First-principles data

According to DFT (r2SCAN), ordered In₀.₆Ga₀.₂Al₀.₂N (#160) has a hole mass (harmonic mean over directions) of 0.246 m_e.

At the DFT (PBEsol) level, Ca₄Ga₂O₁₃Sc₄ (#121) (remark: doubtful) shows a hole mass (harmonic mean over directions) of 5.748 m_e.

At the TASK level, Cs₂MgPbS₂Se₂ (#5) shows a hole mass (harmonic mean over directions) of 1.060 m_e.

At the mTASK level, BaNb₂O₆ (#55) (remark: doubtful) shows a hole mass (harmonic mean over directions) of 1.879 m_e.

According to DFT (r2SCAN), La2OS2 (P4/nmm) has a hole mass (harmonic mean over directions) of 1.190 m_e.

At the LMBJ level, YInO2S (P4mm) (remark: doubtful) shows a hole mass (harmonic mean over directions) of 1.013 m_e.

According to TASK, ordered In₀.₇₅Al₀.₂₅As₀.₂₅Sb₀.₇₅ (#160) (remark: doubtful: the gap is so narrow that the bands may be inverted) has a hole mass (harmonic mean over directions) of 0.073 m_e.

At the r²SCAN+D3(BJ) level, PdRb₂S₂ (#71) (remark: doubtful) shows a hole mass (harmonic mean over directions) of 1.557 m_e.

At the DFT (r2SCAN) level, HgZn4Te5 (I-4m2) shows a hole mass (harmonic mean over directions) of 0.200 m_e.

According to DFT (r2SCAN), ordered Mg₀.₂Cd₀.₈S₀.₄Se₀.₆ (#44) has a hole mass (harmonic mean over directions) of 0.381 m_e.

According to SCAN+rVV10, Br₄Cu₂Zn (#121) has a hole mass (harmonic mean over directions) of 1.080 m_e.

According to r²SCAN+D3(BJ), Mg₃Se₄Sn (#121) has a hole mass (harmonic mean over directions) of 0.734 m_e.